Simulation summary

At the HSE06+D3(BJ) level, triclinic P4SeS (space group P-1) (remark: doubtful: it includes the strain energy of another functional's geometry) shows an energy of mixing ΔE_mix (reference states: P2Se and P2S, both in space group P21/m) of -1.441 meV/atom.